Computed values

crystal  case  functional  remark  transition-state energy (relative to the separated reactants) [eV]  activation barrier (from the adsorbed state) [eV]
non-crystalline SiO2 with 4.1 surface OH groups per square nanometer  reaction [C4H10O3P]* + Ru(dmbd)(CO)3 → [C4H10O3P]Ru(dmbd)(CO)2* + CO (Ru(dmbd)(CO)3 = tricarbonyl(2,3-dimethylbutadiene)ruthenium) at a full inhibitor layer of butylphosphonic acid (bound by BuPO3H2 + OH* → PC4H10O3* + H2O; 3.4 per nm²), less one molecule per cell,, supercell area of 1.45 nm²  rev-vdW-DF2//r2SCAN+rVV10  not checked against measurements; a higher saddle may lie on the way; an unconfirmed saddle; one patch of a glass that a learned potential made; the reference layer relaxed to a lower form; the slab has a lower form  1.02  1.74